Simulation summary

Within r²SCAN+rVV10, the etch step (*O)2(*S)SiF + H(g) → (*O)2SiHF + *S• (H• breaking the Si-S back bond, from the Si side; S in place of one of the site's O neighbours) on SiO$_2$(101) surface in the α-cristobalite phase with a silanol number of 4.9 OH/nm² (single silanols) (1.63 nm² cell) (remark: charges from the smooth valence density) is found to have a Bader charge of the reacting Si atom at the transition state of 3.06 e, a Bader charge of the reacting S atom at the transition state of -0.83 e and a Bader charge of the reacting H atom at the transition state of -0.47 e.